First-principles data

Crystal	Case	Method	Remark	Result
aqueous species Ni(C₃H₄N₂)₂(H₂O)₄²⁺	octahedral, triplet, ligand bound by 2 ring N, protonated at ring N ×2; ligand, in any protonation state: pyrazole	ωB97M-V/SMD//B3LYP-D4 with 12 explicit outer waters	-	Σq_IAO(outer H2O) 0.45 e
bare Pt(111)	reaction [C2H4O]H* + MoCl5 → [C2H4O]MoCl4* + HCl at a full inhibitor layer of ethanol (bound by EtOH → C2H5O* + ½ H2; 4.2 per nm²), 1.67 nm² cell, gas at 10 Pa	transition-state theory on r2SCAN+rVV10	not checked against measurements; the reference layer relaxed to a lower form; with estimated vibrations	log10 of the site-normalised net rate (s⁻¹) at 250 °C, parallel reactions not considered 1.5; log10 of the site-normalised net rate (s⁻¹) at 400 °C, parallel reactions not considered 1.1; log10 of the site-normalised net rate (s⁻¹) at 550 °C, parallel reactions not considered 0.7
cubic TiSrO₃	Moᵢ	r²SCAN	the spin is unsure; a lower state may be missing	local magnetic moment on the Mo atom in charge state +1, within its PAW sphere 2.52 μ_B
reaction Mo((CH3)3CN)N* → MoN* + (CH3)3CN* on Mo/N-terminated β-Mo2N(001)	-	harmonic transition-state theory on rev-vdW-DF2	this method missed its lab check on barriers; the program warned about an electronic state	log10(k_f/s⁻¹) at 200 °C 2.7; log10(k_f/s⁻¹) at 300 °C 4.4; log10(k_f/s⁻¹) at 400 °C 5.6